With r2SCAN meta-GGA, we obtain for a neutral vacant O site in Ga2GeO4 [#40] (under O-rich growth conditions, 4a site at x = 0, y = 0, z = 0.11) an unrelaxed E_form of 4.47 eV and a change in net magnetic moment of 0.0 μB.
With r2SCAN meta-GGA, we obtain for a neutral vacant O site in α-tungstic oxide [#130] (4c position, (x, y, z) = (0.25, 0.25, 0.5), oxygen-rich environment) an unrelaxed E_form of 5.71 eV and a change in net magnetic moment of 0.0 μB.
Calculations on a neutral N vacancy in Ti2AlN [R3m] (N-rich) with r2SCAN meta-GGA yield an unrelaxed E_form of 5.06 eV and a change in net magnetic moment of 0.0 μB.
Calculations on a neutral vacant C site in CaC2 (calcium acetylide) [#139] (C-rich growth conditions) with r2SCAN meta-GGA yield an unrelaxed E_form of 3.26 eV.
Calculations on a neutral Na vacancy in Na5Tb4Si4O16F [I-4] (site 2a at 0 0 0, Na-rich) with r2SCAN meta-GGA yield an unrelaxed E_form of 5.21 eV and a change in total magnetic moment excluding 4f moments of 1 μB.
Calculations on a neutral vacant Al site in Fe2Al9 [#14] (under Al-rich growth conditions, 2a site at x = 0, y = 0, z = 0) with r2SCAN meta-GGA yield an unrelaxed E_form of 1.93 eV and a change in net magnetic moment of 1.5 μB.
With r2SCAN meta-GGA, we obtain for a neutral vacant Al site in InAl7N8 [#8] (Wyckoff position 4b (0.34, 0.25, 0.18), in the Al-rich limit) an unrelaxed E_form of 10.21 eV and a change in net magnetic moment of 3 μB.
Calculations on a neutral N vacancy in Zr4In2N [I41/amd] (N-rich) with r2SCAN meta-GGA yield an unrelaxed E_form of 4.33 eV and a change in net magnetic moment of 0.0 μB.